1. Sr6ScAl(BO3)6 in R-3: r²SCAN Sr-site Vzz -5.77 ×10²¹ V/m², ηQ(Sr) 0.31, absolute value of the nuclear quadrupole coupling constant of strontium 42.6 MHz, highest nuclear quadrupole resonance frequency of strontium 7.04 MHz, Sc-site Vzz -1.43 ×10²¹ V/m², ηQ(Sc) 0.00
2. K₄Pa₃UO₁₂ in Im3̄m: r²SCAN K-site Vzz -0.26 ×10²¹ V/m², ηQ(K) 0.00, absolute value of the nuclear quadrupole coupling constant of potassium 0.378 MHz, highest nuclear quadrupole resonance frequency of potassium 0.189 MHz, U-site Vzz 0.00 ×10²¹ V/m²
3. CuCrTiS₄ in Imma: r²SCAN Cu-site Vzz -1.34 ×10²¹ V/m², ηQ(Cu) 0.69, absolute value of the nuclear quadrupole coupling constant of copper 7.11 MHz, highest nuclear quadrupole resonance frequency of copper 3.83 MHz, Cr-site Vzz -1.13 ×10²¹ V/m², ηQ(Cr) 0.86
4. Sr₂Mg₃Cu₂ in C2/m: r²SCAN Sr-site Vzz -3.75 ×10²¹ V/m², ηQ(Sr) 0.89, absolute value of the nuclear quadrupole coupling constant of strontium 27.6 MHz, highest nuclear quadrupole resonance frequency of strontium 4.29 MHz, Cu-site Vzz 2.84 ×10²¹ V/m², ηQ(Cu) 0.57
5. Na₂Cu₅Si₄O₁₄ in P1̄: r2SCAN+U Na-site Vzz 1.08 ×10²¹ V/m², ηQ(Na) 0.88, absolute value of the nuclear quadrupole coupling constant of sodium 2.72 MHz, highest nuclear quadrupole resonance frequency of sodium 1.53 MHz
6. RhPaTiO₆ in P4₂nm: r²SCAN Rh-site Vzz -3.11 ×10²¹ V/m², ηQ(Rh) 0.35, Pa-site Vzz 44.3 ×10²¹ V/m², ηQ(Pa) 0.38, Ti-site Vzz -1.90 ×10²¹ V/m², ηQ(Ti) 0.91
7. Li₂PbTcCl₈ in P1̄: r2SCAN+rVV10 Tc-site Vzz 6.88 ×10²¹ V/m², ηQ(Tc) 0.53, absolute value of the nuclear quadrupole coupling constant of technetium 21.5 MHz, highest nuclear quadrupole resonance frequency of technetium 3.50 MHz
8. RbIn₂CrBr₆ in P2₁/c: r2SCAN+U+rVV10 Rb-site Vzz -2.94 ×10²¹ V/m², ηQ(Rb) 0.79, absolute value of the nuclear quadrupole coupling constant of rubidium 9.48 MHz, highest nuclear quadrupole resonance frequency of rubidium 5.21 MHz, In-site Vzz 2.00 ×10²¹ V/m², ηQ(In) 0.13